First-principles data

At the WC level, Rb2Li2ZrTe4 [C222] shows a volume of 34.7 Å³ per atom.

At the r²SCAN level, LaScS3 [Cmcm] shows a volume of 22.3 Å³ per atom.